Q: What does DFT-PBEsol give for a two-dimensional structure of PtSn2ZrSe8 (under an in-plane biaxial strain of +1.5%)?
A: The average nearest-neighbour interatomic distance is 2.596 angstrom, the thickness between the outermost atoms is 3.174 angstrom, the shortest Sn–X distance (X in the first shell) is 2.702 angstrom and the longest Sn–neighbour distance in the first coordination sphere is 2.720 angstrom.

Q: What does PBEsol+D3 give for Au2NaKRb4O2 (P4/mmm, No. 123) ((001)-plane biaxial strain: -1.5%)?
A: The volume is 27.5 Å³/atom.

Task: estimate the PET-OMAD-S (machine-learned potential) result for Be3CdSSe3 (R3m, No. 160).
Answer: elastic constant C44 30.84 GPa, ν_VRH 0.293, vL (polycrystal) 5.116 km/s, polycrystalline transverse sound velocity 2.766 km/s and Debye characteristic temperature from elastic data 346.1 K

Q: What does PET-OMAD-S (machine-learned potential) give for SnC (tin monocarbide) (Fm-3m, No. 225)?
A: The vL (polycrystal) is 6.060 km/s, the polycrystalline transverse sound velocity is 3.674 km/s and the Debye characteristic temperature from elastic data is 509.8 K.

Task: estimate the DFT-PBEsol result for ε-TiH2 (I4/mmm) (+1% biaxial strain in the (110) plane, other dimensions held) (remark: without LO-TO splitting).
Answer: highest optical phonon frequency at Γ 1348 cm⁻¹

Task: estimate the DFT-PBEsol result for a two-dimensional structure of ZrHfSe2Te2.
Answer: vacuum work function 4.95 eV

Q: What does DFT-PBE give for WN (tungsten mononitride) (P6_3mc, No. 186) (under 8 GPa)?
A: The D(E) averaged from about 0.2 eV below to about 0.2 eV above EF is 0.670 states/eV per atom and the ⟨vF⟩ is 4.015 10⁵ m/s.

Q: What does DFT (r2SCAN) give for ordered Mg0.5Cd0.5Te (P3m1, No. 156)?
A: The harmonic mean of the directional hole effective masses is 0.358 m₀.

Task: estimate the rev-vdW-DF2 result for Co3Ni2Ag (P-3m1).
Answer: formation energy per atom 0.15 eV per atom

Task: estimate the hybrid DFT (HSE06) result for VSn2AlO8 (I-4, No. 82).
Answer: computed electronic band gap 2.81 eV

Task: estimate the r²SCAN+rVV10 result for NbTaTi2Si2Ge2 (Pmm2, No. 25) ((010)-plane biaxial strain: +2%) (remark: doubtful: it includes the strain energy of another functional's geometry).
Answer: E(ε) − E(0) 20.55 meV/atom

Task: estimate the DFT-PBE result for Bi2InTlF8 (Cm, No. 8) (+1% [100] uniaxial strain).
Answer: longest F–neighbour distance in the first coordination sphere 2.466 angstrom and average Poisson strain -0.310 %

Task: estimate the DFT-PBE result for TiWSi4 (Amm2) (remark: doubtful: it includes the strain energy of another functional's geometry).
Answer: formation energy per atom -0.21 eV per atom

Task: estimate the DFT-PBE result for MnCuP (P-62m, No. 189).
Answer: D(E) averaged from about 0.2 eV below to about 0.2 eV above EF 0.730 states/eV per atom, spin polarisation near the Fermi level -22.43 % and maximum local spin moment 1.989 μ_B

Task: estimate the rigid-ion Morse (force field) result for α-quartz silicon(IV) oxide (+2.4% biaxial strain in (10-10), no Poisson relaxation).
Answer: E(ε) − E(0) 4.593 meV/atom and average in-plane stress (tensile positive) 2.282 GPa

Task: estimate the DFT-PBE result for AuPt3 (Pm-3m, No. 221) (remark: without LO-TO splitting).
Answer: highest optical phonon frequency at Γ 173 cm⁻¹